{"compound": "hexagonal Ti", "space_group": "P63/mmc, no. 194", "system": "free-standing 0.59 nm diameter [10-10] nanowire, 8 atoms per unit cell, T = 300 K, transport along the wire axis", "method": "RPBE on rescaled r²SCAN geometries", "remark": "not checked against measurements; partly reconstructed from the ideal cut", "ballistic conductance Gb with EF shifted by -0.2 eV [G₀]": 2.36, "ballistic conductance Gb with EF shifted by -0.1 eV [G₀]": 1.18, "ballistic conductance Gb with EF shifted by +0.1 eV [G₀]": 0.735, "ballistic conductance Gb with EF shifted by +0.2 eV [G₀]": 0.824}
{"compound": "amorphous In-Ga-O with In:Ga = 1:2", "system": "In atom (bonded to 7 O; 3.45 Å from the defect) at an O vacancy holding two H (charge +2; as one H on metal and a hydroxyl; the missing O was bonded to 2 Ga; nearest metals Ga at 1.8 Å, Ga at 2.0 Å, Ga at 2.7 Å, In at 3.3 Å and In at 3.5 Å)", "method": "r2SCAN meta-GGA", "remark": "not checked against measurements; a learned potential made the glass; without the cell's charged background, about 0.2 eV higher per unit of positive charge; with the core hole its sign may differ", "initial-state In 1s binding energy relative to the average for indium in the defect-free film [eV]": -0.06, "initial-state chemical shift of the In 1s XPS binding energy from the same atom's defect-free value [eV]": 0.05}